| Formula | Space group | lab value | Method | Result |
|---|---|---|---|---|
| La3Al2O7 | I4/mmm | - | r²SCAN | density 6.73 g/cm³; energy above competing phases 63 meV/atom; cohesive energy 6.72 eV/atom; states at Fermi level 0.19 per eV per atom |
| sodium magnesium fluoride (NaMgF3) | Pm-3m | NaMgF3 (neighborite, Pnma): density = 3.06 g/cm³ (calculated from X-ray cell) | r²SCAN | density 2.95 g/cm³; energy above competing phases 50 meV/atom; cohesive energy 4.55 eV/atom |
| LaBe2Ge2 | I4/mmm | - | r²SCAN | density 5.85 g/cm³; energy above competing phases 53 meV/atom; cohesive energy 4.27 eV/atom; states at Fermi level 0.38 per eV per atom |
| Ti8C7 | P-1 | - | r²SCAN | density 4.77 g/cm³; energy above competing phases -5 meV/atom; cohesive energy 7.04 eV/atom; states at Fermi level 0.20 per eV per atom |
| LaNb3O9 | Pnma | - | r²SCAN | density 5.11 g/cm³; cohesive energy 6.86 eV/atom |
| Y5Cu4Sb3 | P-3m1 | - | r²SCAN | density 6.13 g/cm³; energy above competing phases 55 meV/atom; cohesive energy 4.42 eV/atom; states at Fermi level 0.54 per eV per atom |
| xenotime-type scandium arsenate | - | - | r²SCAN | density 4.41 g/cm³; energy above competing phases -113 meV/atom; cohesive energy 5.48 eV/atom |
| Sr2Ag2SeSF2 | P4/nmm | - | r2SCAN+rVV10 | density 5.86 g/cm³; energy above competing phases 2 meV/atom; cohesive energy 4.51 eV/atom |
| Ba2ZnTeO6 | Fm-3m | - | r²SCAN | density 6.92 g/cm³; energy above competing phases -42 meV/atom; cohesive energy 4.69 eV/atom |
| BaZnSe2 | Pnma | - | r2SCAN+rVV10 | density 5.39 g/cm³; energy above competing phases 42 meV/atom; cohesive energy 3.91 eV/atom |
| Ni2IrPt | P4/mmm | - | r²SCAN | density 16.39 g/cm³; energy above competing phases 36 meV/atom; cohesive energy 5.57 eV/atom; states at Fermi level 0.76 per eV per atom |
| Be2GaPN4 | Pnma | - | r²SCAN | density 4.18 g/cm³; energy above competing phases 9 meV/atom; cohesive energy 5.17 eV/atom |
| gallium(II) sulfide (GaS) | P-62c | GaS (hexagonal (lamellar), P63/mmc): density = 3.86 g/cm³ | rev-vdW-DF2 | density 3.73 g/cm³; energy above competing phases 8 meV/atom |
| Hf12TlPbGe4C6 | P3 | - | r²SCAN | density 12.19 g/cm³; energy above competing phases 89 meV/atom; cohesive energy 6.72 eV/atom; states at Fermi level 0.25 per eV per atom |
| Cs4ZrTiAs4 | I222 | - | r²SCAN | density 4.11 g/cm³; energy above competing phases 4 meV/atom; cohesive energy 3.32 eV/atom |
| Y3Al | Pm-3m | - | GGA-PBEsol | density 4.66 g/cm³; energy above competing phases 35 meV/atom; states at Fermi level 1.26 per eV per atom |
| Mg5BeAl8Si6C15 | Cmcm | - | DFT-LDA | density 3.15 g/cm³ |
| Ni16CoSi7O32 | P1 | - | r2SCAN+U | density 5.00 g/cm³; energy above competing phases 27 meV/atom |
| Ac2GaAlO6 | P21/m | - | r²SCAN | density 7.72 g/cm³; energy above competing phases 149 meV/atom; cohesive energy 6.19 eV/atom |
| AgW4N6 | Pmm2 | - | r²SCAN | density 11.37 g/cm³; energy above competing phases 239 meV/atom; cohesive energy 6.04 eV/atom; states at Fermi level 0.24 per eV per atom |
| NaTi4SiN3 | Cmcm | - | r²SCAN | density 3.94 g/cm³; cohesive energy 5.67 eV/atom; states at Fermi level 0.602 per eV per atom |
| Zr20Sb12N3I | P-31m | - | r²SCAN | density 7.65 g/cm³; cohesive energy 5.41 eV/atom; states at Fermi level 0.43 per eV per atom |
| Cu17Mg7O24 | Pmm2 | - | r2SCAN+U | density 5.70 g/cm³; energy above competing phases 27 meV/atom |
| Li3La(CN2)3 | R3c | - | r²SCAN | density 2.66 g/cm³; energy above competing phases 102 meV/atom; cohesive energy 5.37 eV/atom |
| Nb3VO10 | C2/m | - | r²SCAN | density 3.79 g/cm³; cohesive energy 6.46 eV/atom |
| BiFe(BO3)2 | R-3 | - | r2SCAN+U | density 5.85 g/cm³; energy above competing phases 11 meV/atom |
| Tl2Co5O10 | P-1 | - | r²SCAN | density 6.56 g/cm³; energy above competing phases 16 meV/atom; cohesive energy 4.47 eV/atom |
| Rh4Hg2Zn3H | I4/mmm | - | GGA-PBEsol | density 12.28 g/cm³; energy above competing phases 60 meV/atom; states at Fermi level 0.39 per eV per atom |
| Ra2OsO6 | Pnnm | - | r²SCAN | density 8.87 g/cm³; energy above competing phases 8 meV/atom; cohesive energy 5.17 eV/atom |
| Ta2Se | P4/nmm | - | r²SCAN | density 12.50 g/cm³; energy above competing phases 6 meV/atom; cohesive energy 6.67 eV/atom; states at Fermi level 0.68 per eV per atom |
| Y6MoO12 | R-3 | - | r²SCAN | density 5.33 g/cm³; energy above competing phases -1 meV/atom; cohesive energy 6.95 eV/atom |
| ErNi4Ir | P6/mmm | - | r²SCAN | density 11.69 g/cm³; energy above competing phases 70 meV/atom; states at Fermi level 0.63 per eV per atom |